DFT results

With HSE06-D3(BJ)//r2SCAN+rVV10, we obtain for the reaction O-H* + CoCp(CO)2 → O-Co(CO)2* + CpH (CoCp(CO)2 = dicarbonyl(cyclopentadienyl)cobalt) on a-HfO2 with a surface OH coverage of 6.7 per nm² (1.19 nm² surface unit cell) (remark: r2SCAN+rVV10 missed its lab check on barriers; one patch of a glass that a learned potential made; other bonds change too; the saddle may be that of another motion) a ΔE‡ (from the adsorbed state) of 2.11 eV and a transition-state energy referenced to the reactants at infinite separation of 1.00 eV.

With transition-state theory on optB88-vdW//r2SCAN+rVV10, we obtain for the reaction Ru(EtCp)* + H2 → RuH* + EtCpH on methylated amorphous SiO2 (a model of SiOCH), with 2.8 Si-CH3 and 1.4 OH per nm², carrying the product of O-H* + Ru(EtCp)(NC4H4) → O-Ru(EtCp)* + pyrrole (in-plane cell area 1.45 nm², pressure of the gas 10 Pa) (remark: not checked against measurements; from a constrained structure, not a true saddle; one patch of a glass that a learned potential made; the adsorbed and transition states count from slightly different forms of the surface; the reference surface relaxed to a lower form; the slab may have a lower form; with estimated vibrations) an Arrhenius activation energy of the surface reaction starting from the adsorbed state at 250 °C of 1.09 eV and a base-10 logarithm of the unimolecular rate constant from the adsorbed state in s⁻¹ at 250 °C of 2.5.